Simulation summary

Formula, Case, Theory, Remark, C_Q (e²qQ/h) of ¹⁷O [MHz]
amorphous InGaZnO4 of low density (5.53 g/cm³), "O atom (bonded to 1 Ga and 2 Zn; 2.27 Å from the defect) at an O vacancy holding one H (charge +1; as H on metal; the missing O was bonded to 3 Ga and 1 Zn; nearest metals Ga at 2.1 Å, Zn at 2.2 Å, Ga at 2.4 Å, Ga at 2.5 Å and Ga at 3.1 Å)", LAK on r2SCAN geometries, such values missed their lab check; a learned potential made the glass; the structure isn't a minimum in HSE06, 4.40